DFT results

GaSb(100)–PtGa2 interface by r2SCAN with HSE06 band edges (remark: this method failed a lab check: a barrier's change between two contacts on one III–V crystal; this method failed a lab check: a barrier's change between two nitrides or other such compounds on Si or Ge) -> n-SBH 0.360 eV, p-SBH 0.178 eV